First-principles data

We ran r2SCAN on Bi2 Pb1 Sn1 (#160) and found that its density of states within about 0.2 eV of the Fermi level is 0.499 states/eV per atom and its mean Fermi velocity is 10.59 10⁵ m/s.
We ran PBEsol on Ru3 Sb1 (#221) and found that its density is 11.87 g/cm³, its mean distance to the nearest neighbour is 2.760 Å, its lattice constant a is 3.903 Å and its mean distance from the Ru site to its 12 nearest neighbours is 2.760 Å.